Calculated properties

crystal	space group	case	theory	remark	result
ordered Hf0.5Zr0.5O2	#2	substitutional Zn on the Hf site (Zn_Hf), an ordered alloy	DFT (r2SCAN)	this charge state isn't settled	Bader charge of the Zn atom in charge state +2 1.42 e; Bader charge of the Zn atom in charge state +1 1.39 e
ordered In0.25Al0.75P	#215	substitutional Zn on the In site (Zn_In), an ordered alloy	DFT (r2SCAN)	-	Bader charge of the Zn atom in charge state 0 0.66 e; Bader charge of the Zn atom in charge state -1 0.66 e
clean AlAs(110)	-	reaction Zn (adatom) + Al (top layer) → Zn (top layer) + Al (adatom) (incorporation of an adatom), 1.36 nm² cell	r2SCAN+rVV10	charges from the smooth valence density	Bader charge of the Zn atom (as an adatom) -0.05 e; Bader charge of the Zn atom (in the top layer) 0.56 e